crystal	space group	system	theory	remark	result
YAlSi2	P-3m1, #164	-	MACE-MPA-0 (machine-learned potential)	-	enthalpy of formation -0.5 eV/atom
ordered Mg0.2Zn0.8O	I4/mmm, #139	-	DFT (PBEsol)	doubtful: it relaxed to a cell whose proportions differ from the given one's by over 8%	hole effective mass (harmonic mean over directions) 1.034 m₀
CsLaIn2Br6	R3, #146	-	DFT (PBEsol)	-	cell parameter a 8.178 angstrom; length of lattice vector c 21.23 angstrom
TiPt8	I4/mmm	(100) surface, 12.4 Å film	HSE06 hybrid DFT	doubtful	density of states N(E) averaged over approximately EF ± 0.2 eV 0.776 states/eV per atom